DFT-r2SCAN gives polar orthorhombic (Pca21) HfO2 with Ta on 3.12% of the cation sites and N on 1.56% of the anion sites (stress-free, one quasi-random Hf31TaO63N cell, uniform polarization reversal with oxygen crossing the cation planes, through Pbcm) (remark: not checked against measurements) a polarisation switching barrier of 175.9 meV per formula unit, a reaction energy of polarization switching, E_final − E_initial, without dopant rearrangement of 3.6 meV per formula unit and a P_s = ΔP/2 along the c axis of 69.2 μC/cm2.
PBE0-D3(BJ)//ωB97X-D3(BJ) predicts that gaseous W(CO)5(NCMe) (name: (acetonitrile)pentacarbonyltungsten) (remark: not checked against measurements) has a vertical ionization potential of 7.48 eV, an adiabatic ionization energy (AIE) of 7.38 eV, an EA_v of 0.40 eV, an adiabatic electron affinity (anion is a weakly bound complex of fragments) of 1.08 eV and a vertical photodetachment energy of the anion (loosely associated fragments) of 2.82 eV.